Q: What does DFT-r2SCAN give for ScPt5Sb (space group P4/mmm)?
A: The Sc 3d projected DOS at the Fermi level (states/eV per Sc atom) is 0.043, the Pt 5d projected DOS at the Fermi level (states/eV per Pt atom) is 0.096, the Sb 5s projected DOS at the Fermi level (states/eV per Sb atom) is 0.008 and the Sb 5p projected DOS at the Fermi level (states/eV per Sb atom) is 0.15.

Task: estimate the r²SCAN+rVV10 result for hexagonal In2Nb3Se4S2 (space group P-6m2).
Answer: mass density 6.17 g/cm^3

Q: What does DFT-r2SCAN give for monoclinic calcium lead plutonium oxide CaPb2PuO6 (space group P21/c)?
A: The μ_0M_s is 0.15 T.

Q: What does r²SCAN+rVV10 give for monoclinic tin iridium telluride SnIr2Te6 (space group C2/m)?
A: The (ρλ)_max (worst transport axis) is 50.5 ×10⁻¹⁶ Ω m².

Q: What does r²SCAN+U give for rhombohedral MnHf4(PO4)6 (space group R-3)?
A: The computed Eg^dir is 4.94 eV and the computed SOC-corrected band gap is 4.91 eV.

Task: estimate the DFT-r2SCAN result for rhombohedral intermetallic La6CoIr2Pd (space group R3).
Answer: reflectance (λ = 450 nm) 47 %, reflectance (λ = 550 nm) 49 %, reflectance (λ = 633 nm) 50 % and reflectance (λ = 650 nm) 51 %

Task: estimate the r²SCAN+rVV10 result for trigonal potassium lithium rhenium bromide KLiReBr6 (space group P-31c).
Answer: absolute value of the nuclear quadrupole coupling constant of lithium 0.012 MHz, highest Li NQR frequency 0.006 MHz, zz component of the Re electric-field-gradient tensor in its principal axis system -0.30 ×10²¹ V/m², ηQ(Re) 0.06, absolute value of the nuclear quadrupole coupling constant of rhenium 13.9 MHz and highest Re NQR frequency 4.17 MHz

Q: What does DFT-r2SCAN give for orthorhombic calcium silver germanide Ca6Ag5Ge (space group Cmmm)?
A: The σ_abs/V for a small spherical nanoparticle in water at λ = 400–700 nm is 41 μm²/μm³ and the σ_abs/V for a small spherical nanoparticle in water at λ = 700–1350 nm is 5.0 μm²/μm³.

Q: What does DFT-HSE06 give for monoclinic TlReOCl4 (space group C2/m)?
A: The computed bandgap is 1.03 eV.

Q: What does DFT-HSE06 give for tetragonal magnesium cobalt fluoride MgCoF4 (space group I41md)?
A: The max abs(m) in Co atomic spheres is 2.65 μB.

Task: estimate the DFT-r2SCAN result for trigonal Nb4Au2CN (space group P-3m1).
Answer: density of states at the Fermi level with spin-orbit coupling 0.50 per eV per atom

Q: What does r²SCAN+rVV10 shifted to the HSE06 gap give for tetragonal cesium sodium magnesium hydride Cs2NaMg2H7 (space group I4/mmm)?
A: The lowest photon energy with direct absorption coefficient α_dir ≥ 1 μm⁻¹ is 4.06 eV, the computed E_onset − Eg is 0.03 eV, the lowest photon energy with direct absorption coefficient α_dir ≥ 10 μm⁻¹ is 4.74 eV, the coefficient of direct absorption for 589 nm light is 0.00 per μm and the theoretical maximum power conversion efficiency of a 0.5 μm thick solar cell from direct absorption is 0.0 %.